Ti<sub>6</sub>N<sub>5</sub> (C2/m)
functional: r2SCAN meta-GGA
area of the smallest interface cell matching the AlN(0001) substrate to within 2%: 159 Å²
misfit strain for the best simple lattice match to AlN(0001): 4.0 %

Nb<sub>3</sub>GaC (Cmcm)
functional: r2SCAN meta-GGA
area of the smallest interface cell matching the AlN(0001) substrate to within 2%: 234 Å²
misfit strain for the best simple lattice match to AlN(0001): 11.7 %

Sc<sub>3</sub>TiN<sub>4</sub> (Cmmm)
functional: r2SCAN meta-GGA
area of the smallest interface cell matching the AlN(0001) substrate to within 2%: 17 Å²
misfit strain for the best simple lattice match to AlN(0001): 0.6 %